{"formula": "Dy2SiO5", "sg": "C2/c", "xc": "PBE0", "volume [Å³/atom]": 13}
{"formula": "Mg-Ni-Zn compound Mg2Ni3Zn", "sg": "P6_3/mmc", "xc": "DFT-r2SCAN", "volume [Å³/atom]": 13}
{"formula": "Al2SbSe4", "sg": "P4/nnc", "xc": "HSE06+D3", "volume [Å³/atom]": 25}
{"formula": "Zn2GeSiN4", "sg": "Pmn21", "xc": "DFT-r2SCAN", "volume [Å³/atom]": 11}